Calculated properties

M-type YTaO$_4$ was studied in PBE (remark: doubtful: it includes the strain energy of another functional's geometry), where its energy per atom referenced to the P$\bar{4}$m2 structure equals -230.6 meV per atom.
BaInO2I (Cmcm) was studied in PBEsol, where its G$_{VRH}$ equals 16.73 GPa, its Young's modulus E in the Hill approximation equals 43.13 GPa, its Poisson's ratio (Voigt–Reuss–Hill average) equals 0.289, its longitudinal sound velocity v$_l$ (polycrystalline) equals 3.223 km s⁻¹ and its speed of sound (shear waves, polycrystal) equals 1.756 km s⁻¹.
RbHSO$_4$ (P2$_1$/c) was studied in LAK, where its calculated E$_g$ (direct) equals 6.138 eV.
orthorhombic SiS$_2$ (+1.6% biaxial strain parallel to (001)) was studied in PBE+D3(BJ), where its electron band mass equals 0.92 mₑ.